Simulation summary

- amorphous gallium zinc oxide with an atomic Ga:Zn ratio of 2:1, hydroxyl's O at interstitial H (charge +1): r2SCAN with half a core hole (remark: such values missed their lab check; a learned potential made the glass; some sites include a lasting rearrangement of the glass) mean O K-edge onset energy of the 8 sites coordinated by 1 Ga and 2 Zn (at a cross section of 0.25 Mb, 1 eV broadening, aligned to the experimental ZnO peak) 534.43 eV, O K-edge XAS centroid (528–548 eV, 1 eV broadening, calibrated to the measured ZnO peak, averaged over 32 sites) 540.49 eV, normalized first moment of the O K-edge XAS over 528–548 eV (1 eV broadening, energy axis aligned to the experimental ZnO peak, lowest of 32 sites) 540.06 eV, center of gravity of the O K-edge absorption spectrum between 528 and 548 eV (broadened by 1 eV, calibrated against the measured peak of ZnO, highest of 32 sites) 541.03 eV, dispersion (1 s.d.) of oxygen K-edge X-ray absorption centroids across 32 sites 0.27 eV, center of gravity of the O K-edge absorption from 528 to 548 eV (mean of the 12 sites coordinated to 2 Ga, 1 eV broadening, energy scale calibrated to the measured ZnO peak) 540.60 eV